Calculated properties

When Ni(C2H4)Cl adsorbed on Ni(111) is calculated with optB88-vdW//rev-vdW-DF2 (remark: the same calculation in rev-vdW-DF2 missed its lab check), the ΔE_form (ref. Ni(s), CH4(g), HCl(g), H2(g)) is 0.59 eV.
When an extra oxygen atom in an interstitial position near the SiO2/SiC(11-20) boundary (4H polytype) (7.4 Å into the 4H-SiC from interface 2, bonded to 1 C + 2 Si at charge +2, bonded to 4 Si at charge -2, Fermi level at the VBM of 4H-SiC, against O2 molecules) is calculated with HSE06 hybrid DFT (remark: one site in one model; its depth differs with its charge; not checked against measurements), the ΔHf (q = -2) is 6.16 eV.
When a vacant Si site near the boundary between SiO2 and a Si(111) substrate (site coordinated to 4 Si in the Si layer, 1.5 Å from interface 2, Fermi level at the top of the Si valence band, with respect to elemental Si) is calculated with r2SCAN meta-GGA (remark: one site in one model; a nearby site is lower; a lower state of another sort isn't counted; not checked against measurements), the ΔHf (q = -2) is 5.47 eV.
We ran rev-vdW-DF2 on CH2CH2OH on C6H6-precovered Mo(110) (1.7 C6H6/nm²) (slab cell with a surface area of 1.75 nm²) (remark: this method missed its lab check on clean surfaces) and found that its formation energy (gas-phase references: CH4, H2O, H2) is 1.11 eV.
We ran RPBE//rev-vdW-DF2 on SiH3SiH2 adsorbate on tetragonal MoSi2(112) (Si termination) precovered with C6H6 at 1.8 nm⁻² (slab cell with a surface area of 1.65 nm²) (remark: the same calculation in rev-vdW-DF2 missed its lab check on clean surfaces) and found that its energy of formation from SiH4(g) and H2(g) is 0.03 eV.
When Pt adatom bearing a cyclic CH2CH2CHCHCH2CHCHCH ligand on Pt(111) is calculated with rev-vdW-DF2 (remark: this method missed its lab check), the reaction energy of formation from solid platinum, gaseous CH4 and gaseous H2 is 6.74 eV.
When H interstitial in the interfacial region of amorphous SiO2 on the (-201) surface of β-Ga2O3 (0.1 Å into the β-Ga2O3 from interface 2, bonded to 1 O at charge +1, bonded to 1 Ga at charge -1, Fermi level at the VBM of β-Ga2O3, against H2 molecules) is calculated with HISS (remark: one site in one model; not checked against measurements), the ΔHf (q = +1) is -4.95 eV.
When HCO on C2H5-precovered Ru(0001) (4.9 C2H5/nm²) (slab cell with a surface area of 1.02 nm²) is calculated with r2SCAN+rVV10//rev-vdW-DF2 (remark: the same calculation in rev-vdW-DF2 missed its lab check on clean surfaces; the layer has a lower arrangement that the search missed; the search may have missed a lower arrangement of the layer), the formation energy (gas-phase references: CH4, H2O, H2) is 1.29 eV.
When interstitial Ga near the interface of amorphous HfO2 on amorphous InGaZn4O7 (0.1 Å into the amorphous HfO2 from interface 2, bonded to 5 O at charge +3, bonded to 5 O at charge +1, Fermi level at the VBM of amorphous InGaZn4O7, against α-Ga) is calculated with r2SCAN meta-GGA (remark: one site in one model; not checked against measurements), the ΔHf (q = +3) is -6.42 eV, the ΔHf (q = +2) is -3.28 eV and the ΔHf (q = +1) is -1.99 eV.
When a Si vacancy near the interface of nitrided SiO2 on Si0.75Ge0.25(110) strained to Si (8.5 Å into Si0.75Ge0.25 from interface 1, site bonded to 3 Ge + 1 Si, EF at the Si0.75Ge0.25 VBM, against Si) is calculated with HISS (remark: one site in one model; not checked against measurements), the ΔHf (q = +2) is 3.96 eV, the ΔHf (q = +1) is 3.85 eV, the ΔHf (q = 0) is 4.00 eV, the ΔHf (q = -1) is 4.71 eV, the ΔHf (q = -2) is 5.85 eV and the ΔHf (q = -3) is 7.22 eV.
When atomic C adsorbed on Al-terminated γ-TiAl(110) precovered with 17.5 Al per nm² (slab cell with a surface area of 1.37 nm²) is calculated with optB88-vdW//rev-vdW-DF2 (remark: the same calculation in rev-vdW-DF2 missed its lab check on clean surfaces), the energy of formation from CH4(g) and H2(g) is 2.00 eV and the coverage-induced change in adsorption energy from the clean surface (positive if weaker) is 0.82 eV.
When Sn-on-Ga substitutional defect near the amorphous Al2O3/amorphous InGa3Zn2O8 heterointerface (0.7 Å into the amorphous InGa3Zn2O8 from interface 1, at a site bonded to 4 O, Fermi level at the VBM of amorphous InGa3Zn2O8, against grey Sn and α-Ga) is calculated with HISS (remark: one site in one model; includes a wider rearrangement of the stack; not converged with the cell's size; a hybrid's energy for a metal is a doubtful reference; not checked against measurements), the ΔHf (q = -1) is 5.17 eV.